Computed values

| Crystal | Case | Theory | Remark | Result |
|---|---|---|---|---|
| BPSG (Si28B6P4O75 model, Si:B:P = 14:3:2) | reaction P=O + HF → P(F)-OH of one molecule with one P=O bond, single site picked for low TS energy, d(P=O) = 1.45 Å, attacked P coordination 4 O, double-bond O coordination 1 P | transition-state theory on r²SCAN+rVV10 | not checked against measurements; the glass is a bond-switching model; other bonds change too; the highest of 2 saddles; rough, as the saddle's unstable mode wasn't resolved; a higher saddle may lie on the way; no tunnelling or back reaction | common logarithm of the preexponential factor A in s⁻¹ (T = 25 °C, zero-point contribution included) 12.0; log10 rate coefficient (s⁻¹, molecule already at the bond, 400 °C) 6.5; decadic logarithm of the rate in s⁻¹, normalised per bond, with the dissolved molecules in equilibrium with 1 bar of gas at 400 °C 3.8; common logarithm of the preexponential factor A in s⁻¹ (T = 400 °C, zero-point contribution included) 12.3; log10 rate coefficient (s⁻¹, molecule already at the bond, 900 °C) 9.1; decadic logarithm of the rate in s⁻¹, normalised per bond, with the dissolved molecules in equilibrium with 1 bar of gas at 900 °C 4.4 |
| organosilicate glass (SiCOH) with CH3/Si = 2/3 (Si27C18O45H54 model) | reaction Si-CH3 + H2O → Si-OH + CH4 of one molecule with one Si-CH3 bond, for one 1.83 Å Si–C bond selected for low transition-state energy, attacked Si coordinated by 3 O and 1 C, leaving C by 3 H and 1 Si, at 111°, 111° and 111° to the breaking bond | transition-state theory on r²SCAN+rVV10 | not checked against measurements; the glass is a bond-switching model; no tunnelling or back reaction | common logarithm of the preexponential factor A in s⁻¹ (T = 900 °C, zero-point contribution included) 11.5 |
| amorphous SiO2 with one OH group to six Si (modelled as Si36O75H6) | reaction Si-OH + H2O → Si-OH + H2O of one molecule with one Si-OH bond, at one 1.61 Å bond picked for a low transition state, with the attacked Si bonded to 4 O, and the leaving O to 1 H and 1 Si at an angle of 120° to the bond | transition-state theory on r²SCAN+rVV10 | not checked against measurements; the glass is a bond-switching model; no tunnelling or back reaction | common logarithm of the preexponential factor A in s⁻¹ (T = 900 °C, zero-point contribution included) 12.5 |
| FSG (SiOF) with 7 at.% F (modeled as Si36F8O68) | reaction Si-O + HCl → Si-Cl + H-O of one molecule with one Si-O bond, for cleavage of one 1.63 Å bond selected for a low transition-state energy, where the attacked Si has 4 O neighbors and the departing O has 2 Si neighbors, with an Si–O–Si angle of 132° | transition-state theory on r²SCAN+rVV10 | not checked against measurements; the glass is a bond-switching model; the highest of 2 saddles; rough, as the saddle's unstable mode wasn't resolved; no tunnelling or back reaction | common logarithm of the preexponential factor A in s⁻¹ (T = 25 °C, zero-point contribution included) 9.5; log10 rate coefficient (s⁻¹, molecule already at the bond, 400 °C) 0.4; decadic logarithm of the rate in s⁻¹, normalised per bond, with the dissolved molecules in equilibrium with 1 bar of gas at 400 °C -2.2; common logarithm of the preexponential factor A in s⁻¹ (T = 400 °C, zero-point contribution included) 10.2; log10 rate coefficient (s⁻¹, molecule already at the bond, 900 °C) 4.8; decadic logarithm of the rate in s⁻¹, normalised per bond, with the dissolved molecules in equilibrium with 1 bar of gas at 900 °C 1.0 |